With PBEsol, we obtain for the band of the Si-O stretch of OH bonded to Si (mixed with the bend of OH bonded to Si; motion of the slab's own bonds; the lower in wavenumber of 2 such; 2 modes per cell) at the reacting site before the step O-SiMe3* + ZrCp(NMe2)3 → O-Zr(C5H5)(NMe2)2* + SiMe3(NMe2) (earlier: SiMe3(NMe2) binds at O-H and loses NMe2 as HNMe2) on (101) surface of α-cristobalite SiO2 with 4.9 Q³ silanols/nm² (1.6 nm² supercell) (remark: such values missed their lab check in r2SCAN+rVV10) an intensity-weighted average harmonic wavenumber of 884 cm⁻¹.